First-principles data

Within LDA, S substituting for Te (site 1 of 4) in In7GaTe4Se4 (Pm) (1 in 8) (remark: doubtful: it includes the strain energy of another functional's geometry) is found to have a ΔE_sub of -0.71 eV.
Within r2SCAN, Cs_{Ba} in Ba₄Sb₃ (#220) (1 in 16) is found to have a cell length a of 10.56 angstrom, an average distance from the dopant site to its 9 nearest neighbors of 3.848 angstrom and a relative change in mean atomic volume of 0.957 %.
The (110) surface of AgCu2Zn3 (P4/mmm) (6.0 Å film) was studied in WC, where its surface energy per unit area equals 1.63 J/m2.
The (100) surface of BaPtAuBi₂ (#11) (10.0 Å film) was studied in LDA (remark: doubtful: it includes the strain energy of another functional's geometry), where its surface energy per unit area equals 0.83 J/m2.
Within HSE06, neutral V_{I} in Li₃ClI₂ (#44) (30-atom cell) is found to have an average nearest-neighbor outward relaxation at the defect site of -0.216 angstrom and a maximum host-atom displacement of 0.274 angstrom.
Within HISS, Hf substituting for Ti in ZrTiCu (P4/nmm) (1 in 8) is found to have an electronic density of states near the Fermi level (within about 0.4 eV) of 0.425 states/eV per atom.
Within SevenNet-0 (machine-learned potential), Pb₂Ti₄O₉ClF (#8) is found to have a bulk modulus B_0 of 93 GPa.
Pt₂Si (#139) was studied in PBEsol, where its calculated band gap E_g equals 0.00 eV.
Within MACE-MPA-0 (machine-learned potential), the (111) surface of Hf₆Zr₂N (#225) (15.4 Å film) is found to have a surface energy per unit area of 1.54 J/m2.
A neutral La interstitial in La8Ir3Te4Se (R-3m) (32-atom cell) was studied in r2SCAN+rVV10+SOC, where its electronic density of states near the Fermi level (within about 0.4 eV) equals 0.663 states/eV per atom.
Within WC, the (10-10) surface of LiC6 (P6/mmm) (7.5 Å film) is found to have a WF of 5.51 eV.
Within WC, the (110) surface of Li₂CaGe (#225) (13.9 Å film) (remark: doubtful: it includes the strain energy of another functional's geometry) is found to have a surface energy per unit area of 0.84 J/m2.
The (101̄0) surface of Cd₅ZnSe₆ (#157) (12.8 Å film) was studied in r2SCAN, where its EA equals 4.24 eV.
The (112̄0) surface of RaO (#194) (3.9 Å film) was studied in HSE06, where its EA equals 0.86 eV.
Within LDA, Sc₆PtSe₂ (#189) is found to have an electronic density of states near the Fermi level (within about 0.4 eV) of 1.062 states/eV per atom.
The (112̄0) surface of NbWSi₂C₄ (#156) (4.7 Å film) was studied in HISS, where its calculated band gap E_g equals 0.00 eV.